Computed values

Formula & Case & Method & Remark & Initial-state Ga 1s binding-energy shift (relative to its element's mean in the defect-free film) [eV] & Initial-state Ga 1s binding-energy shift (relative to the same atom without the defect) [eV] \\
\hline
a-InGaZnO$_4$ & Ga atom (bonded to 5 O; 2.36 Å from the defect) at interstitial H (charge +1; as a hydroxyl; nearest metals Ga at 2.4 Å, Zn at 2.4 Å, Zn at 2.5 Å, Zn at 2.8 Å and Ga at 2.9 Å) & DFT-r2SCAN & not checked against measurements; a learned potential made the glass; without the cell's charged background, about 0.2 eV higher per unit of positive charge; with the core hole its sign may differ & 0.01 & 0.12 \\